Calculations on hexagonal NiSn in P63/mmc (on the lattice of IrSn) with WC yield a net spin moment of 0.00 μ_B/atom.

With DFT (r2SCAN), we obtain for Y2ZrN3 in P-3m1 (at 4 GPa) a lattice parameter along the a axis of 3.345 angstrom, a c-axis length of 8.267 angstrom, a density ρ of 6.449 g/cm³, an average nearest-neighbor distance of 2.344 angstrom, a distance from yttrium to the closest atom in its first coordination shell of 2.386 angstrom and a maximum first-shell bond length around yttrium of 2.434 angstrom.

With DFT (r2SCAN), we obtain for triclinic ZnScGaSe2STe in P1 an electron effective mass of 0.79 m0.

Calculations on rhombohedral GaInS2 in R3m with DFT (r2SCAN) yield an orientationally averaged effective hole mass (harmonic average) of 0.346 m0.

With GFN1-xTB (tight binding), we obtain for monoclinic PbGe9 in Cm a V/N of 25.7 Å^3/atom.

Calculations on orthorhombic CsAuCdSe2 in Cmme (+0.75% biaxial strain in the (001) plane) with hybrid DFT (HSE06) yield a computed bandgap of 2.71 eV.

Calculations on tetragonal Ba2Ca2BiTe2Br in I4/mmm with PET-OMat-S (machine-learned potential) yield a bulk elastic modulus of 26 GPa.

With hybrid DFT (HSE06), we obtain for trigonal InBNP in P3m1 (at 7.5 GPa) a computed minimum direct energy gap of 0.844 eV.

Calculations on orthorhombic Hf2Nb2CN3 in Pmmm with DFT (r2SCAN) yield an elastic Debye temperature θD of 588.9 K.

With hybrid DFT (HSE06), we obtain for hexagonal Ag6InSn in P-6m2 a computed bandgap of 0.00 eV.

With DFT (PBEsol), we obtain for tetragonal RuIrGa2 in P4/mmm a V/N of 13.5 Å^3/atom.

Calculations on monoclinic Cd2HgZnSe4 in Cm (-0.8% biaxial strain in the (001) plane) with PET-OMat-S (machine-learned potential) yield a lowest ω_opt(Γ) (< 0 if imaginary) of 25.57 cm-1.

With DFT (PBEsol), we obtain for trigonal PbCdSSe in P3m1 a V/N of 27.5 Å^3/atom.

With DFT (r2SCAN), we obtain for cubic Sr2RuGaO6 in Fm-3m (remark: not the ground state; without LO-TO splitting) a highest-frequency Γ mode without LO–TO splitting of 820 cm-1.

With hybrid DFT (HSE06), we obtain for monoclinic GaAlAs2 in Cm a computed minimum direct energy gap of 1.732 eV.

Calculations on tetragonal Rh3Sb in I4/mmm with DFT (PBEsol) yield a ΔEf of -0.20 eV atom⁻¹.